sodium cobalt manganese oxide (NaCoMnO$_{4}$) [Pmmn, #59] was studied in DFT (r2SCAN), where its bulk modulus B$_{0}$ equals 99 GPa.